{"compound": "K2Sr2Ge2O7", "space_group": "P-3", "method": "GGA-PBEsol", "remark": "doubtful: the cell is unstable against strain in DFT", "elastic constant C11 [GPa]": 42.18, "elastic constant C12 [GPa]": 36.21, "elastic constant C13 [GPa]": 5.07, "elastic constant C33 [GPa]": 56.75, "elastic constant C44 [GPa]": -5.25}
{"compound": "Pt6Rh2Ru", "space_group": "C2/m", "system": "(001)-oriented surface, 7.8 Å film", "method": "r2SCAN+SOC", "surface energy [J m-2]": 2.48}
{"compound": "ordered AuBr0.5I0.5", "system": "Zn_Au defect in a sheet, 25% Zn", "method": "GGA-PBEsol", "z_max − z_min of the atomic positions [Å]": 5.012, "mean dopant–neighbour distance over the 6 closest atoms [Å]": 2.723, "per-atom area change ΔA/A_0 [%]": -11.56}
{"compound": "ordered GeS0.25Se0.75", "space_group": "Pc", "system": "Se_S^{0} defect, 32-atom cell, from the pure elements", "method": "HSE", "remark": "doubtful: it includes the strain energy of another functional's geometry", "energy of formation [eV]": 0.07}
{"compound": "KMg3ZnBi3", "space_group": "R3m", "method": "PET-OMat-S (machine-learned potential)", "average volume per atom [Å3/atom]": 32.4}
{"compound": "CdAl3Ti12P2", "space_group": "P-6", "method": "r²SCAN", "D_calc [g/cm3]": 4.649, "avg. NN distance r_NN [Å]": 2.615, "lattice constant a [Å]": 7.222, "c lattice constant [Å]": 6.562, "average distance from Cd to its 11 nearest neighbors [Å]": 2.898, "average distance from Al to its 11 nearest neighbors [Å]": 2.848}
{"compound": "NiCo8MoTa2", "space_group": "P3m1", "system": "Ni_Co^{0} defect (next to 7 Co, 1 Mo, 1 Ni and 3 Ta), 36-atom cell", "method": "GGA-PBEsol", "D(E) averaged from about 0.4 eV below to about 0.4 eV above E_F [states/eV per atom]": 1.315, "spin polarization around the Fermi energy [%]": -16.61, "total spin magnetic moment of the cell [μ_B]": 11.43, "max. atomic spin moment m_s [μ_B]": 1.036}
{"compound": "WPtAu", "space_group": "P4/nmm", "system": "(100) surface, 6.9 Å film", "method": "HSEsol", "WF [eV]": 4.90}
{"compound": "Al2GaN2P", "space_group": "P1", "method": "PBE0", "computed maximum gap around the Fermi energy [eV]": 1.334, "computed occupied-unoccupied gap [eV]": 1.334}
{"compound": "HfTi3CN3", "space_group": "Amm2", "system": "C_i^{0} defect, 32-atom cell", "method": "r²SCAN", "greatest distance moved by any host atom [Å]": 0.878}
{"compound": "Cs2V5O13", "space_group": "I4mm", "system": "neutral O vacancy (site 4 of 4), 40-atom cell", "method": "r²SCAN", "total spin magnetic moment of the cell [μ_B]": 2, "max. atomic spin moment m_s [μ_B]": 0.634}
{"compound": "Ti2Si3C5", "space_group": "Cm", "method": "r2SCAN+rVV10", "remark": "doubtful: it includes the strain energy of another functional's geometry", "ΔH_f [eV atom⁻¹]": -0.24}
{"compound": "Al6FeGe2", "space_group": "P-62m", "method": "PET-OMat-S (machine-learned potential)", "remark": "without LO-TO splitting", "highest phonon wavenumber at q = 0 (without LO–TO splitting) [1/cm]": 322}
{"compound": "Y8GaTe4S3", "space_group": "R-3m", "system": "Se substituting for Te (site 1 of 2), 1 in 8", "method": "GGA-PBEsol", "D(E) averaged from about 0.4 eV below to about 0.4 eV above E_F [states/eV per atom]": 0.389}
{"compound": "Al2PtSrSi", "space_group": "I4mm", "system": "(100)-oriented surface, 8.4 Å film", "method": "r²SCAN", "surface energy [J m-2]": 1.16}
{"compound": "Cu2ZnSnS4", "space_group": "I-42m", "system": "Cd substituting for Zn, 1 in 4", "method": "SCAN0", "computed maximum gap around the Fermi energy [eV]": 1.995, "computed occupied-unoccupied gap [eV]": 1.995}